monoclinic Al<sub>2</sub>In<sub>2</sub>BP<sub>5</sub> (space group Cm, no. 8) by HSE06 hybrid DFT => shortest B nearest-neighbour distance 1.982 angstrom, maximum distance from B to its first-shell neighbors 2.192 angstrom